{"compound": "bare tungsten(110)", "system": "Mo(CO)6 adsorbed on a full inhibitor layer of 1-octanethiol (bound by OctSH → C8H17S* + ½ H2; 6.1 per nm²), less one molecule per cell,, 1.48 nm² supercell", "method": "r2SCAN+rVV10", "closest approach of the molecule's O to any inhibitor H atom [Å]": 2.63, "height of the precursor's Mo relative to the undisturbed layer's topmost non-H atom [Å]": 2.5, "net Bader charge on the adsorbed molecule [e]": -0.07}